Computed values

Pt2IrCr (P4/mmm, no. 123) by PBEsol+DMFT => largest paramagnetic-state d-shell local moment at long times 2.510 Bohr magnetons, largest unscreened (instantaneous) d-shell local moment 3.065 Bohr magnetons
Sr2Fe2OS2F2 (I4/mmm) by PBEsol+DMFT => largest paramagnetic-state d-shell local moment at long times 3.750 Bohr magnetons, largest unscreened (instantaneous) d-shell local moment 3.786 Bohr magnetons
L12 Fe3Pt (Pm-3m) by PBEsol+DMFT => largest paramagnetic-state d-shell local moment at long times 1.939 Bohr magnetons, largest unscreened (instantaneous) d-shell local moment 2.472 Bohr magnetons
Ga2Te5 (I4/m, no. 87), Nb_Ga, Nb doping level: 25% by PBEsol+DMFT => largest paramagnetic-state d-shell local moment at long times 1.573 Bohr magnetons, largest unscreened (instantaneous) d-shell local moment 2.182 Bohr magnetons
CuPt6Sb (P4/mmm, no. 123), Rh_Pt (next to 4 Cu and 8 Pt), site fraction 1/24 by PBEsol+DMFT => largest paramagnetic-state d-shell local moment at long times 0.226 Bohr magnetons, largest unscreened (instantaneous) d-shell local moment 1.261 Bohr magnetons
NaMoO2 (P-1), V substituting for Mo (site 2 of 2), 1 in 8 by PBEsol+DMFT => largest paramagnetic-state d-shell local moment at long times 0.455 Bohr magnetons, largest unscreened (instantaneous) d-shell local moment 1.648 Bohr magnetons
(110)-oriented FeTa surface (Pm-3m, no. 221), 10.7 Å thick by PBEsol+DMFT => largest paramagnetic-state d-shell local moment at long times 0.684 Bohr magnetons, largest unscreened (instantaneous) d-shell local moment 1.822 Bohr magnetons, quasiparticle mass enhancement factor m*/mb 1.750
(010)-oriented Cu3Ni2Pt surface (Cm, no. 8), 3.9 Å thick by PBEsol+DMFT => largest paramagnetic-state d-shell local moment at long times 0.764 Bohr magnetons, largest unscreened (instantaneous) d-shell local moment 1.039 Bohr magnetons, quasiparticle mass enhancement factor m*/mb 3.010
1T-VS2 (P-3m1), Ta substituting for V, 1 in 9 by PBEsol+DMFT => largest paramagnetic-state d-shell local moment at long times 0.584 Bohr magnetons, largest unscreened (instantaneous) d-shell local moment 1.867 Bohr magnetons
TaTiGe (P-62m, no. 189) by PBEsol+DMFT => largest paramagnetic-state d-shell local moment at long times 0.151 Bohr magnetons, largest unscreened (instantaneous) d-shell local moment 1.615 Bohr magnetons, quasiparticle mass enhancement factor m*/mb 1.111
RuRh2Pd (P4/mmm) by PBEsol+DMFT => largest paramagnetic-state d-shell local moment at long times 0.152 Bohr magnetons, largest unscreened (instantaneous) d-shell local moment 1.635 Bohr magnetons, quasiparticle mass enhancement factor m*/mb 1.212
Co3N (P6322, no. 182), P_N, site fraction 1/6 by PBEsol+DMFT => largest paramagnetic-state d-shell local moment at long times 0.527 Bohr magnetons, largest unscreened (instantaneous) d-shell local moment 1.561 Bohr magnetons
CuPd8Si2 (Immm, no. 71) by PBEsol+DMFT => largest paramagnetic-state d-shell local moment at long times 0.019 Bohr magnetons, largest unscreened (instantaneous) d-shell local moment 0.708 Bohr magnetons, quasiparticle mass enhancement factor m*/mb 1.029
NiCuSr2GeSi (Pmm2, no. 25) by PBEsol+DMFT => largest paramagnetic-state d-shell local moment at long times 0.062 Bohr magnetons, largest unscreened (instantaneous) d-shell local moment 0.972 Bohr magnetons, quasiparticle mass enhancement factor m*/mb 1.094
Rh4Fe (I4/mmm, no. 139), N_i⁰, supercell size: 25 atoms by PBEsol+DMFT (remark: not the ground state) => largest paramagnetic-state d-shell local moment at long times 2.280 Bohr magnetons, largest unscreened (instantaneous) d-shell local moment 2.667 Bohr magnetons
(001)-oriented CoGe surface (Pnma, no. 62), 12.1 Å thick by PBEsol+DMFT => largest paramagnetic-state d-shell local moment at long times 0.320 Bohr magnetons, largest unscreened (instantaneous) d-shell local moment 1.405 Bohr magnetons, quasiparticle mass enhancement factor m*/mb 1.451
(110)-oriented ZnRuZr2 surface (P4/mmm, no. 123), 4.6 Å thick by PBEsol+DMFT => largest paramagnetic-state d-shell local moment at long times 0.050 Bohr magnetons, largest unscreened (instantaneous) d-shell local moment 1.512 Bohr magnetons, quasiparticle mass enhancement factor m*/mb 1.022
Co2B (I4/mcm), Na substituting for Co, 1 in 16 by PBEsol+DMFT => largest paramagnetic-state d-shell local moment at long times 0.502 Bohr magnetons, largest unscreened (instantaneous) d-shell local moment 1.512 Bohr magnetons
Al2NiO4 (I41/amd, no. 141), Pb_Al, site fraction 1/8 by PBEsol+DMFT => largest paramagnetic-state d-shell local moment at long times 1.934 Bohr magnetons, largest unscreened (instantaneous) d-shell local moment 1.954 Bohr magnetons
HCoOCl (P63mc, no. 186), Fe_Co, Fe doping level: 5.56% by PBEsol+DMFT => largest paramagnetic-state d-shell local moment at long times 3.863 Bohr magnetons, largest unscreened (instantaneous) d-shell local moment 3.880 Bohr magnetons
RuN2 (Pnnm, no. 58) by PBEsol+DMFT => largest paramagnetic-state d-shell local moment at long times 0.133 Bohr magnetons, largest unscreened (instantaneous) d-shell local moment 1.467 Bohr magnetons, quasiparticle mass enhancement factor m*/mb 1.196
W4PtCuAl10 (I4/mmm), Fe substituting for Al (next to 8 Al and 4 W), 10% Fe by PBEsol+DMFT => largest paramagnetic-state d-shell local moment at long times 2.460 Bohr magnetons, largest unscreened (instantaneous) d-shell local moment 2.692 Bohr magnetons
SnNi2BaSb (P4/nmm, no. 129), Mg_Sn, Mg doping level: 25% by PBEsol+DMFT => largest paramagnetic-state d-shell local moment at long times 0.154 Bohr magnetons, largest unscreened (instantaneous) d-shell local moment 0.970 Bohr magnetons
(110)-oriented Ni3PtCo surface (I4mm, no. 107), 3.6 Å thick by PBEsol+DMFT => largest paramagnetic-state d-shell local moment at long times 1.678 Bohr magnetons, largest unscreened (instantaneous) d-shell local moment 1.890 Bohr magnetons
NiCo5NbTa (P4/mmm, no. 123) by PBEsol+DMFT => largest paramagnetic-state d-shell local moment at long times 0.229 Bohr magnetons, largest unscreened (instantaneous) d-shell local moment 1.727 Bohr magnetons
ZrTaSi, (001) film, about 7 Å thick (on the ordered crystal's own axes), with Nb for the outermost Zr by PBEsol+DMFT => largest paramagnetic-state d-shell local moment at long times 0.136 Bohr magnetons, largest unscreened (instantaneous) d-shell local moment 1.764 Bohr magnetons, quasiparticle mass enhancement factor m*/mb 1.112
GaIn3P4 (Pm, no. 6), Ru_Ga, site fraction 1/4 by PBEsol+DMFT => largest paramagnetic-state d-shell local moment at long times 0.281 Bohr magnetons, largest unscreened (instantaneous) d-shell local moment 1.405 Bohr magnetons
CuCo2Si2 (P4/mbm, no. 127) by PBEsol+DMFT => largest paramagnetic-state d-shell local moment at long times 0.054 Bohr magnetons, largest unscreened (instantaneous) d-shell local moment 1.302 Bohr magnetons
Co2PtNi (P4/mmm), neutral N interstitial, 32-atom cell by PBEsol+DMFT => largest paramagnetic-state d-shell local moment at long times 1.416 Bohr magnetons, largest unscreened (instantaneous) d-shell local moment 1.821 Bohr magnetons
Ir2MnHf (Pmmm, no. 47), V_Ir⁰ (site 2 of 2), supercell size: 32 atoms by PBEsol+DMFT => largest paramagnetic-state d-shell local moment at long times 3.706 Bohr magnetons, largest unscreened (instantaneous) d-shell local moment 3.847 Bohr magnetons
AgCrY2C (P4/mmm, no. 123) by PBEsol+DMFT => largest paramagnetic-state d-shell local moment at long times 2.568 Bohr magnetons, largest unscreened (instantaneous) d-shell local moment 3.009 Bohr magnetons
Mn4Ir2Co4NiPdGa4 (I-42m) by PBEsol+DMFT => largest paramagnetic-state d-shell local moment at long times 3.590 Bohr magnetons, largest unscreened (instantaneous) d-shell local moment 3.745 Bohr magnetons